{"compound": "monoclinic Sn2SeTe", "space_group": "Cm", "system": "+0.75% uniaxial strain along [001]", "method": "MACE-MPA-0 (machine-learned potential)", "atomic volume [Å³ per atom]": 30.6}